DFT results

clean W(110) surface, reaction [C4H7O]* + Hf(MeCp)2Me(OMe) → Me* + [C4H7O]Hf(MeCp)2(OMe)* (Hf(MeCp)2Me(OMe) = methoxo(methyl)bis(methylcyclopentadienyl)hafnium) at a full inhibitor layer of butanal (bound by butanal → C4H7O* + ½ H2; 4.0 per nm²), less one molecule per cell,, 1.48 nm² cell / rev-vdW-DF2//r²SCAN+rVV10 (remark: not checked against measurements) / ΔE, separated reactants → adsorbed products -0.82 eV
clean Cu(111) surface, reaction EtOH → OEt* + H* (by O-H scission; EtOH = ethanol), 0.88 nm² cell / r²SCAN+rVV10 (remark: not checked against measurements) / reaction energy to the adsorbed products relative to the separated reactants (annealed surface) -0.92 eV
the reaction CCHCHCCHC* → CCHCHC* + CHC* on Rh(111) precovered with 6.0 O per nm², 1.01 nm² cell / r²SCAN+rVV10//rev-vdW-DF2 (remark: not checked against measurements; the slab's lower magnetic state isn't used) / reaction energy relative to isolated adsorbed species, without coadsorbate interactions 0.55 eV
hydroxylated m-ZrO2(-111) with 4.5 bridging OH/nm², reaction [C6H6N]* + MoCl5 → Cl* + [C6H6N]MoCl4 at a full inhibitor layer of aniline (bound by aniline + OH* → C6H6N* + H2O; 2.3 per nm²), less one molecule per cell,, 1.33 nm² cell / optB88-vdW//r²SCAN+rVV10 (remark: not checked against measurements; in the adsorbed product the ligand only bridges to the surface; other bonds change too) / ΔE, separated reactants → adsorbed products -2.02 eV
the reaction CHNC* → CH* + CN* on Ru(0001) / rev-vdW-DF2 (remark: not checked against measurements) / reaction energy relative to isolated adsorbed species, without coadsorbate interactions -0.89 eV
reaction Mo((CH3)3CN)2(N(CH3)2)2* + O* → Mo(CH3C(CH2)(CH3)N)((CH3)3CN)(N(CH3)2)2* + OH* on Mo(111) / rev-vdW-DF2 (remark: this method puts whole depositions too far uphill) / reaction energy relative to isolated adsorbed species, without coadsorbate interactions 0.35 eV
the reaction NH2* + O* → NH* + OH* on Si-terminated TaSi2(10-12) / RPBE//rev-vdW-DF2 (remark: not checked against measurements; the surface itself rearranges) / reaction energy relative to isolated adsorbed species, without coadsorbate interactions 0.47 eV
amorphous Si3N4 surface with 4.3 NH2 nm⁻² and 4.3 NH nm⁻², reaction MeSO3H → O3SMe* + H* (by O-H scission, opening one of the surface's Si-N bonds; MeSO3H = methanesulfonic acid), 1.16 nm² cell / optB88-vdW//r²SCAN+rVV10 (remark: not checked against measurements; its edge-sharing tetrahedra may be unusually reactive; one patch of a glass that a learned potential made; the slab has a lower form) / ΔE, separated reactants → adsorbed products -1.38 eV